* barium indium oxide Ba₁₁In₆O₃ (I4/mcm): r²SCAN atomic volume 33.6 Å3/atom
* TiNa₂OS₂ (P2₁/c): r²SCAN avg. Bader charge (Na) 0.87 e, avg. Bader charge (Ti) 2.00 e, avg. Bader charge (O) -1.25 e, avg. Bader charge (S) -1.25 e
* sodium copper vanadium oxide NaCu₃V₄O₁₂ (Im3̄): r²SCAN ε_2 at 0.5 eV excluding the intraband (Drude) term 26, ε_2 at 0.75 eV excluding the intraband (Drude) term 14, ε_2 at 1 eV excluding the intraband (Drude) term 9.5, ε_2 at 1.25 eV excluding the intraband (Drude) term 6.5, ε_2 at 1.5 eV excluding the intraband (Drude) term 5.5, ε_2 at 2 eV excluding the intraband (Drude) term 7.8
* silver gallium sulfide Ag₂GaS₃ (Imm2): r²SCAN volume-specific absorption cross-section σ_abs/V of a small sphere in H₂O (400–700 nm) 4.0 μm²/μm³, volume-specific absorption cross-section σ_abs/V of a small sphere in H₂O (700–1350 nm) 21 μm²/μm³
* barium vanadium fluoride BaV₂F₆ (P3̄1m): r²SCAN+U average volume of barium atoms by Bader partitioning 26.3 Å3, average volume of vanadium atoms by Bader partitioning 10.4 Å3, average volume of fluorine atoms by Bader partitioning 16.1 Å3
* BaCa2SnI8 (P2/m): r²SCAN+rVV10 average volume of barium atoms by Bader partitioning 29.1 Å3, average volume of calcium atoms by Bader partitioning 14.9 Å3, average volume of tin atoms by Bader partitioning 25.4 Å3, average volume of iodine atoms by Bader partitioning 54.1 Å3
* intermetallic Ni₈Ru (I4/mmm): r²SCAN d_NN(Ni–Ni) 2.46 Å, Ni–Ru nearest-neighbor distance 2.51 Å
* ordered Sr₀.₂₅Ca₀.₇₅Sn₃ (P4/mmm): r²SCAN unscreened free-electron (Drude) plasma energy 4.86 eV, first (lowest) plasmon energy 13.16 eV, plasmonic FOM (−Re ε/Im ε) at 633 nm 1.6, solar-weighted absorptance of an optically thick sample 17 %, VLT (10 nm film) 18 %, hyperbolic window width 0.00 eV